1. a-InGaZnO₄ (cooling rate 3 K/ps), mean spectrum of 8 random O atoms, quenched, defect-free, sample ID 1, 1 eV broadening applied, energy calibrant: measured ZnO peak: LAK with a full core hole on r²SCAN geometries (remark: not checked against measurements; a learned potential made the glass) X-ray absorption cross section at the single peak of the oxygen K edge 0.96 Mb